First-principles data

Within DFT (r2SCAN), the (10-11) surface of Co2PtNi2 [R-3m] (8.9 Å film) is found to have an E_vac − E_F of 4.75 eV.

A sheet of AsO2 (arsenic dioxide) [Pnma] (2L) was studied in r2SCAN+D3(BJ), where its cleavage energy E_cl equals 0.96 J/m^2.

Within HISS, Si substituting for Ga (site 4 of 4) in ScGa4Al3N8 [Cm] (1 in 8) is found to have a computed maximum gap around the Fermi energy of 3.967 eV, a computed E_gap (HOMO-LUMO) of 1.001 eV, a net μ_spin per cell of 1 μ_B and a maximum site-projected spin moment of 0.160 μ_B.

Within DFT (PBEsol), RhPt2Ga2 [P-3m1] is found to have a C33 of 290.6 GPa, a C44 of 60.69 GPa, a VRH Poisson's ratio of 0.343, a longitudinal sound speed in the polycrystalline material of 4.507 km/s, a S-wave velocity of the polycrystalline material of 2.203 km/s and a Debye temperature from elastic constants of 297.1 K.

Within hybrid DFT (HSE06), the Ti5Cu (1 0 0) surface [Cmmm] (d_slab = 4.0 Å) is found to have a density of states N(E) averaged over approximately E_F ± 0.2 eV of 0.715 states/eV per atom.

A neutral Sn interstitial in Cu2FeSnS4 [P-42m] (32-atom cell) was studied in DFT (PBEsol), where its largest displacement of a host atom equals 1.869 Å.

Within DFT (PBEsol), the InGeI3 (1 1 0) surface [Cmcm] (d_slab = 12.4 Å) is found to have a surface formation energy of 0.18 J/m^2.

A neutral O vacancy (site 1 of 3) in InWO4F [C2/m] (42-atom cell, from the pure elements) was studied in DFT (PBEsol), where its ΔE_f equals 4.50 eV.

A neutral missing nickel atom in NiCdF6 [R-3] (supercell size: 32 atoms) was studied in EV93, where its net μ_spin per cell equals 3.996 μ_B and its maximum site-projected spin moment equals 0.696 μ_B.

Within rMS-RPBEl, ScCuSe2 [P3m1] (remark: doubtful: it includes the strain energy of another functional's geometry) is found to have a formation energy per atom of -1.06 eV per atom.

A manganese-on-nickel substitution in Hf4NiSi [I422] (substitution level 1/4) was studied in r2SCAN+rVV10, where its substitution energy equals 1.11 eV.

Within rVV10, a neutral In vacancy (site 3 of 4) in In4Ga4Se7Te [Pm] (32-atom cell, from the pure elements) is found to have a ΔE_f of 2.16 eV.

the V5Sn (1 0 0) surface [Cmmm] (d_slab = 8.7 Å) was studied in hybrid DFT (HSE06), where its density of states N(E) averaged over approximately E_F ± 0.2 eV equals 0.721 states/eV per atom.

Within DFT (PBEsol), Cr substituting for Fe in FeGe2 [I4/mcm] (1 in 8) is found to have a density of states N(E) averaged over approximately E_F ± 0.4 eV of 0.578 states/eV per atom, a degree of spin polarisation around E_F of -19.31 % and a maximum site-projected spin moment of 1.340 μ_B.

A gallium-on-palladium substitution in BaPdCl4 [Pbcn] (substitution level 1/4) was studied in rVV10, where its computed maximum gap around the Fermi energy equals 0.859 eV and its computed E_gap (HOMO-LUMO) equals 0.138 eV.

Within DFT (PBEsol), the Ba6CaMg (1 0 0) surface [I4/mmm] (d_slab = 9.5 Å) is found to have a surface formation energy of 0.38 J/m^2.